[HSE06-D3(BJ)//r2SCAN+rVV10] H-terminated Ge0.875Sn0.125(001)-(2×1), pseudomorphically strained to Ge (−1.9%), reaction H* + H* → H2(g) (recombinative desorption) at neighbouring atoms of two dimers in one row (Ge-H and Ge-H), in-plane supercell area 2.56 nm² (remark: not checked against measurements; one random arrangement of the alloy): reaction energy (to the separated products) = 1.51 eV, reaction energy (to the adsorbed products, before desorption) = 1.40 eV, desorption energy of the gaseous product = 0.11 eV
[transition-state theory on HSE06-D3(BJ)//r2SCAN+rVV10] α-cristobalite SiO2(101) with 4.9 single silanols per nm², reaction O-SiMe3* + HfCl4 → O-HfCl3* + SiMe3Cl (inhibitor's displacement; following O-H* + SiMe3(NMe2) → O-SiMe3* + HNMe2; the grafted Si is bonded to one O of the surface), 1.63 nm² cell (remark: not checked against measurements): log10 of the rate constant of crossing the barrier in s⁻¹ (from the adsorbed state, 400 °C) = -4.2
[LAK on r2SCAN geometries] In-Ga-Zn oxide (amorphous, 2:2:1 metal atomic ratio), Zn atom (bonded to 5 O at 1.96 to 2.11 Å), pristine, quenched model 3 (remark: such values missed their lab check; a learned potential made the glass): quadrupole coupling C_Q of ⁶⁷Zn = 30.6 MHz
[DFT (r2SCAN)] amorphous InGaZnO4 of low density (5.53 g/cm³), O atom (neighbours Zn at 1.88 Å (which has 4 O), In at 2.07 Å (4 O), In at 2.18 Å (5 O); 3.01 Å from the defect) at an O vacancy holding one H (charge 0; as H on metal; the missing O was bonded to 4 In; nearest metals In at 2.1 Å, In at 2.2 Å, In at 2.6 Å, In at 2.7 Å and Ga at 3.6 Å) (remark: not checked against measurements; a learned potential made the glass; this form is never the stable one in HSE06): isotropic ¹⁷O hyperfine coupling = -27.4 MHz, principal ¹⁷O hyperfine value (smallest in size) = -16.3 MHz, principal ¹⁷O hyperfine value (middle in size) = -16.7 MHz, principal ¹⁷O hyperfine value (largest in size) = -49.1 MHz
[r2SCAN+rVV10] polar o-phase (Pca21) Hf0.5Zr0.5O2 (001) film with 5 layers of metal ions and vacuum on both sides, polar c axis, alternating Hf/Zr layers, bare surfaces named for the polarization before relaxation (remark: not checked against measurements; the film left that phase as it relaxed, and what it became depends on the search; the k-mesh can miss a band edge): ionisation energy (polarization's positive face) = 7.37 eV, ionisation energy (polarization's negative face) = 7.32 eV, electron affinity (polarization's positive face) = 3.28 eV, electron affinity (polarization's negative face) = 3.23 eV, theoretical band gap (counting any surface states) = 4.1 eV
[r2SCAN+rVV10] HBr on mono-Cl-terminated Ge(100)-(2×1), both dimer atoms carrying one Cl each, adsorbed without dissociation, 0.78/nm²: shortest nonbonded distance from adsorbate H to surface Cl = 2.87 Å, largest change in Br-H bond length on adsorption = 0.003 Å
[r2SCAN+rVV10] otherwise uncovered silicon (001) surface with 2×1 periodicity, reaction Cl* + H* → HCl(g) (recombinative desorption) at the two atoms of one dimer (Si-Cl and Sn-H), in-plane supercell area 2.36 nm² (remark: this method missed its lab check on barriers): activation barrier = 1.83 eV, reverse barrier (from the adsorbed products) = 0.10 eV, overall barrier (largest rise from any state to a later one, desorption included) = 2.10 eV
[rev-vdW-DF2//r2SCAN+rVV10] amorphous Al2O3 with 7.2 OH per nm², reaction O-[C3H9Si]* + GaCl3 → O-GaCl2* + [C3H9Si]Cl at a full inhibitor layer of (dimethylamino)trimethylsilane (bound by SiMe3(NMe2) + H* → SiC3H9* + C2H7N; 2.7 per nm²), 1.11 nm² cell (remark: not checked against measurements; one patch of a glass that a learned potential made; the slab has a lower form): transition-state energy (relative to the separated reactants) = 0.42 eV, activation barrier (from the adsorbed state) = 1.47 eV, reaction energy (from the separated reactants to the adsorbed products) = 0.09 eV, reaction energy (from the separated reactants to the separated products) = 0.23 eV